Computed values

| formula | case | theory | remark | d(Ir–O) [Å] | shortest Ir–Ir bond length [Å] | Ir-Ir bond length (max) [Å] | surface–adsorbate Ir–Sn bond length [Å] |
|---|---|---|---|---|---|---|---|
| Ir(111), with a quarter layer of O in fcc hollows (2×2) | surface Ir atom (bonded to O and 9 Ir, and to Sn of the adsorbate; 1.2 Å below the adsorbate-free surface's top heavy atom) beside intact adsorbed Sn(NMe2)4, coverage 0.98 per nm² | r²SCAN+rVV10 | partly dissociated, with a bond stretched by over 18% | 2.13 | 2.61 | 2.90 | 2.67 |